Computed values

pristine Pd(111), F atom (in F5W; bonded to W; F-W 1.87 Å) of the adsorbed product of the step WF6 → WF5* + F*, coverage = 0.95/nm2 by r2SCAN ΔSCF on r2SCAN+rVV10 geometries (remark: not checked against measurements; the product may have lower forms) -> initial-state part of the F 1s shift (relative to F bonded to W in gaseous WF6, after adding the adsorbate-free surface's work function) -2.21 eV
m-HfO2, (W(Hf)–Va(O)) defect complex, at the O site with 4 Hf neighbors (average distance 2.20 Å), spin moment 2 μB in the +2 charge state and 1 μB in the +1 charge state, with the +2 charge state in a metastable structure by DFT-r2SCAN (remark: such energies were too low in their lab check) -> vertical emission energy if radiative (electron capture at charge +2) 1.28 eV, vertical photoionization energy (electron release from charge +1) 3.28 eV
H-saturated diamond(100)-(2×1) dimer rows, one H per dimer atom, etch step (*C)2(*CH)CH + F2(g) → (*C)(*CH)CHF + *CF (F2 breaking the C-C back bond), cell area 1.01 nm² by HSE06-D3(BJ)//r2SCAN+rVV10 (remark: not checked against measurements; other bonds change too) -> reaction energy (from the separated reactants to the product) 0.86 eV
SiH3N(CH3)2 on Co/Si-terminated CoSi(100) with preadsorbed acac (2.6 nm⁻²), 1.56 nm² cell, acac: acetylacetonate by optB88-vdW//rev-vdW-DF2 (remark: the same calculation in rev-vdW-DF2 missed its lab check on clean surfaces; it may split as it lands; an adsorbed state may be short-lived; the clean surface's cell may differ in width; it binds differently on the clean surface) -> change in adsorption energy from the clean surface (positive if weaker) 1.42 eV
amorphous indium zinc oxide with an atomic In:Zn ratio of 2:1, 14 O atoms (those within 4 Å of the defect) at interstitial H (charge -1; as H on metal; nearest metals In at 1.9 Å, In at 1.9 Å, In at 2.5 Å, In at 3.1 Å and In at 3.4 Å) by DFT-r2SCAN (remark: not checked against measurements; a learned potential made the glass; the structure isn't a minimum in HSE06; usually not the lowest form at this charge; includes a lasting rearrangement of the glass; without the cell's charged background, about 0.2 eV higher per unit of positive charge) -> mean initial-state O 1s binding-energy shift (relative to the same atoms without the defect) -0.03 eV
cubic In2O3, (N(O)–Zr(In)) defect complex, most stable geometry for each charge state by DFT-r2SCAN (remark: the pair may not be bound; not checked against measurements) -> lowest principal value of the elastic dipole (positive if it expands the crystal) (charge +2, Fermi level at the valence band top) 0.9 eV, middle principal value of the elastic dipole (positive if it expands the crystal) (charge +2, Fermi level at the valence band top) 4.8 eV, highest principal value of the elastic dipole (positive if it expands the crystal) (charge +2, Fermi level at the valence band top) 9.1 eV
the aqueous cleavage of the Al-N bond of AlCl2(H2O)-NH2 (a cluster model of AlN) by OH⁻, 3 further explicit waters, etchant at 1 mol/L, hydrolysis by LC-ωPBE-D3(BJ)/SMD//B3LYP-D4 (remark: this method missed its lab check; the change with temperature is unreliable; the metal has fewer neighbors than in many solids, so may react far more easily than its film; the metal may hold too few waters; ωB97M-V's barriers on metals are below measured ones) -> log10 of the Eyring rate per bond in s⁻¹ (80 °C, 1 mol/L of etchant) 8.1
diffusion of the Cu self-interstitial in bulk θ-CuAl2 by DFT-PBEsol (remark: the same calculation in r2SCAN missed its lab check) -> migration barrier 0.68 eV
AgCl in its bulk form [Fm-3m], etch reaction AgCl(s) + HI(g) → AgI(g) + HCl(g) by ωB97M-V//r2SCAN+rVV10 (remark: only r2SCAN+rVV10 has a lab check's verdict) -> overall reaction energy per atom removed 1.76 eV
Si2N2O, Si primary knock-on atom (PKA), sinoite-type, a > b > c, 3 N + 1 O coordinated site, 200 atoms, T = 0 K, PKA direction [-0.25 0.69 1], 46° off the closest bond, passing 0.5 Å from the O atom 3.3 Å ahead by r2SCAN molecular dynamics -> farthest excursion of the struck atom (after a recoil of 11.9 eV) 1.60 Å, farthest excursion of the struck atom (after a recoil of 14.3 eV) 1.72 Å, farthest excursion of the struck atom (after a recoil of 17.2 eV) 1.84 Å, farthest excursion of the struck atom (after a recoil of 20.6 eV) 2.04 Å, farthest excursion of the struck atom (after a recoil of 24.8 eV) 2.37 Å, farthest excursion of the struck atom (after a recoil of 29.7 eV) 2.62 Å
surface reaction Rh(acac)3(ads) → Rh(acac)2(ads) + acac(ads) on Rh(111) at an initial Al coverage of 11.4 nm⁻², 1.57 nm² cell, acac: acetylacetonate by harmonic transition-state theory on optB88-vdW//rev-vdW-DF2 (remark: the same calculation in rev-vdW-DF2 missed its lab check on clean surfaces' barriers; the surface itself rearranges; the layer has a lower arrangement that the search missed; the barrier may be far too high, as the path may not begin at the reactant's lowest pose; the search may have missed a lower arrangement of the layer; the path may rise further; only an estimate, as no saddle converged; may be too fast, as any rise to the separated fragments isn't counted; further bonds break past the saddle) -> log10 of the forward rate constant in s⁻¹ (200 °C) -18.2, log10 of the forward rate constant in s⁻¹ (300 °C) -12.2, log10 of the forward rate constant in s⁻¹ (400 °C) -8.0
amorphous indium zinc oxide with an atomic In:Zn ratio of 1:3, In atom (bonded to 5 O at 2.07 to 2.26 Å), quenched sample no. 7, free of defects by LAK on r2SCAN geometries (remark: such values missed their lab check, which had only other elements; a learned potential made the glass) -> quadrupole coupling C_Q of ¹¹⁵In -197 MHz